Calculated properties

| compound | case | functional | shortest Cu-C distance to the leaving ligand in the reactant [Å] | longest Cu-C distance to the leaving ligand in the reactant [Å] | total Wiberg-Mayer bond order to the leaving ligand | Bader charge on the leaving ligand in the reactant [e] | electronic dissociation energy to unrelaxed fragments [kJ/mol] |
|---|---|---|---|---|---|---|---|
| gas-phase reaction Cu(acac)(vtms) → Cu(acac) + SiMe3(vinyl) | acac: acetylacetonato, vtms: vinyltrimethylsilane | PBE0-D3(BJ) | 1.965 | 1.974 | 0.80 | -0.08 | 221 |